Simulation summary

We ran vdW-DF3-opt2 on Tl2Ge6S7 (#8) and found that its exfoliation energy is 19.8 meV/Å².
When the (110) facet of Ag2Ga2SeS3 (#5) is calculated with r²SCAN, the surface energy is 0.43 J/m².
When Na2Al2Si2Te2Se5S (#2) is calculated with the study of doping limits (r2SCAN+rVV10, against HSE06's band edges), the n-type doping limit below the conduction-band bottom is 1.14 eV.
We ran r²SCAN on MnU4N8 (#123) and found that its largest atomic moment is 2.41 μB, its magnetisation is 0.00 T and its lead of parallel spins over the best other order is -91 meV per magnetic atom.
We ran r²SCAN on Ba5In3HfTa3O18 (P2/m) and found that its shear modulus is 87 GPa and its Young's modulus is 221 GPa.
When NaBeN (I41/acd) is calculated with r²SCAN, the shear modulus is 47 GPa and the Young's modulus is 118 GPa.
We ran HSE06 without dispersion (on r2SCAN+rVV10's structures) on 1T-SiTe2 (#164) (scheme: MBD-FI, parts: layers) and found that its exfoliation energy in HSE06 without a dispersion term is -0.1 meV/Å².
We ran r²SCAN on Ni4Al7Se2 (#166) and found that its volume is 16.4 Å³ per atom.
When TiV2MoO10 (#4) (element: O, face: (1 0 0)) is calculated with r2SCAN+U, the energy of a vacancy of O in a face is 2.06 eV.
When Ta2WCu (#129) is calculated with r²SCAN, the bulk modulus is 222 GPa.
When Sc2HfNi4Ge2Si2 (Immm) is calculated with r²SCAN, the bulk modulus is 156 GPa.
When the (0001) facet of Co5Si (#164) is calculated with r²SCAN, the surface energy is 2.39 J/m².